{"compound": "modified-fluorite ruthenium(IV) oxide", "system": "substitutional platinum impurity at the ruthenium site (PtRu), 1 out of 8", "method": "DFT (r2SCAN)", "lattice constant a [Å]": 4.849, "average nearest-neighbor distance at the 6-coordinate dopant site [Å]": 2.021, "ΔV_atom/V_atom [%]": 0.685}
{"compound": "Cs2KVCl6", "space_group": "Fm-3m", "system": "Mn substituting for V, 1 in 4", "method": "DFT (PBEsol)", "lattice constant a [Å]": 10.61, "average nearest-neighbor distance at the 6-coordinate dopant site [Å]": 2.412, "ΔV_atom/V_atom [%]": 0.555}